1. SiC (P63mc), Sn on Si's site at the double Shockley stacking fault (6,2) on (0001), 4H polytype, Zhdanov numbers counted towards the Si face, charge 0: r2SCAN (VASP) V_rel (far from the fault) 9.6 Å^3
2. dissociative electron ionisation of an isolated PH2(CF3) molecule giving neutral PH(CF3), H⁺ and 2 outgoing electrons: PBE0-D3(BJ)//ωB97X-D3(BJ) (remark: not checked against measurements) thermodynamic threshold energy at 0 K 17.01 eV